When AgCu₈ (I4/mmm, No. 139) (+2.4% biaxial strain parallel to (001), zero out-of-plane strain) is calculated with EAM (force field), the strain energy is 13.24 meV/atom and the ⟨σ∥⟩ (tension positive) is 6.697 GPa. When antiperovskite Sr₃SnO (+2.4% biaxial strain parallel to (001), zero out-of-plane strain) is calculated with DFT-LDA, the strain energy is 11.37 meV/atom and the ⟨σ∥⟩ (tension positive) is 2.840 GPa.